Computed values

The (10-10) face of CrFe₃Sb₄ in P-3m1, No. 164 (10.2 Å film) was studied in HSE06 hybrid DFT, where its calculated band gap equals 0.00 eV.

Within HSE06 hybrid DFT, the (100) face of FeSeO₄ in Pmn2₁, No. 31 (11.9 Å film) (remark: not the ground state) is found to have a calculated band gap of 3.00 eV.

Within HSEsol, a (101) film of Nb₈Ru (about 9 Å thick ({310} on the underlying cubic axes), with Ta for the outermost Nb) is found to have a calculated band gap of 0.00 eV.

Within r²SCAN+D3(BJ), CaPd₂Sn in Pmmn, No. 59 is found to have a calculated band gap of 0.00 eV.

TaMnCoGa in F-43m, No. 216 was studied in HSE06 hybrid DFT, where its calculated band gap equals 1.13 eV.

V₇Ru₅ in Cmmm, No. 65 was studied in HSE06 hybrid DFT, where its calculated band gap equals 0.00 eV.

V5MoMn4 in P4/mmm was studied in OFR2, where its calculated band gap equals 0.00 eV.

The (100) face of Au₄In in I4/m, No. 87 (9.9 Å film) was studied in HSE06 hybrid DFT, where its calculated band gap equals 0.00 eV.

FeSn₄ in P4/mcc, No. 124 was studied in HSE06 hybrid DFT, where its calculated band gap equals 0.00 eV.

Within DFT (PBEsol), the (010) face of InGaAl₃Sb₅ in Cm, No. 8 (6.6 Å film) (remark: doubtful: the gap is so narrow that the bands may be crossed or inverted) is found to have a calculated band gap of 0.03 eV.

The (11-20) face of In₃Al₂PSb₄ in R3m, No. 160 (8.8 Å film) was studied in HSE06 hybrid DFT, where its calculated band gap equals 1.49 eV.

Within rev-vdW-DF2, the (100) face of Ba₃Pt₇Ga₂ in C2/m, No. 12 (13.8 Å film) is found to have a calculated band gap of 0.00 eV.

Within HSE12, the (111) face of Rb₂ReI₆ in Fm-3m, No. 225 (13.0 Å film) (remark: not the ground state) is found to have a calculated band gap of 2.58 eV.

Within HSE12s, the (11-20) surface of ScZrN2 in R-3m (9.6 Å film) is found to have a calculated band gap of 0.00 eV.

The (010) surface of monoclinic ScOF in P21/c (7.7 Å film) was studied in HSE03, where its calculated band gap equals 3.32 eV.

MgLaPd₄In₂ in R-3m, No. 166 was studied in HSE06 hybrid DFT, where its calculated band gap equals 0.00 eV.

Within PBEsol+DMFT, the (110) face of VW₂Si₆ in I4/mmm, No. 139 (6.7 Å film) is found to have a calculated band gap of 0.00 eV.

Within HSE12s, the (010) face of CaNb₂O₆ in C2/m, No. 12 (5.7 Å film) is found to have a calculated band gap of 5.24 eV.

The (100) face of Ba₃Al₂Sn₂ in Immm, No. 71 (6.9 Å film) was studied in HSE06 hybrid DFT, where its calculated band gap equals 0.00 eV.

The (11-20) face of HfTe in P-6m2, No. 187 (9.2 Å film) was studied in DFT (PBEsol), where its calculated band gap equals 0.00 eV.

KNaMnH₆ in F-43m, No. 216 was studied in DFT-LDA, where its calculated band gap equals 1.71 eV.

Within r2SCAN meta-GGA, CuNiAl₄Ru₄ in P4/m, No. 83 is found to have a calculated band gap of 0.00 eV.

PrCu2Ge2 in I4/mmm was studied in HSEsol, where its calculated band gap equals 0.00 eV.

Mn₂CoZn in F-43m, No. 216 was studied in TASK, where its calculated band gap equals 0.00 eV.